Computed values

At the MACE-MPA-0 (machine-learned potential) level, Zr3Zn3N (space group Fd-3m) shows a formation enthalpy of -0.76 eV atom⁻¹. At the r²SCAN level, SnSbAs₂ (space group #160) (remark: doubtful: it includes the strain energy of another functional's geometry) shows a formation enthalpy of 0.07 eV atom⁻¹. At the GGA-PBEsol level, YGaN₂ (space group #156) shows a formation enthalpy of -0.93 eV atom⁻¹. According to optB88-vdW, Mg₈N₄HF₃ (space group #166) (remark: doubtful: it includes the strain energy of another functional's geometry) has a formation enthalpy of -1.81 eV atom⁻¹. At the HSE06 level, RhPdAs (space group #129) (remark: doubtful: it includes the strain energy of another functional's geometry) shows a formation enthalpy of -0.69 eV atom⁻¹. At the MACE-MPA-0 (machine-learned potential) level, Co₄NiIn₅ (space group #123) shows a formation enthalpy of 0.08 eV atom⁻¹. At the HSE06 level, MoAlN₂ (space group #156) (remark: doubtful: it includes the strain energy of another functional's geometry) shows a formation enthalpy of -0.56 eV atom⁻¹. According to PET-MAD-S 1.6 (machine-learned potential), InAlGa3P3As2 (space group Cm) has a formation enthalpy of -0.49 eV atom⁻¹. At the r2SCAN+D3(BJ) level, W₂V₂S₂Te₅Se (space group #8) shows a formation enthalpy of -0.44 eV atom⁻¹. According to HSE06, Mg₄ZnCd₃S₈ (space group #1) has a formation enthalpy of -1.17 eV atom⁻¹. At the SevenNet-0 (machine-learned potential) level, InSbGeTe₄ (space group #160) (remark: doubtful: it includes the strain energy of another functional's geometry) shows a formation enthalpy of -0.21 eV atom⁻¹. According to MACE-MPA-0 (machine-learned potential), PdPt₃Te₈ (space group #148) has a formation enthalpy of -0.32 eV atom⁻¹.